Calculated properties

Cs6OTeS (P3m1) was studied in r2SCAN+D4 (remark: doubtful: the cell and its end members may not have kept one structure), where its energy of mixing from Cs6OTe2 and Cs6OS2 in the P-3m1 structure equals 13.18 meV/atom.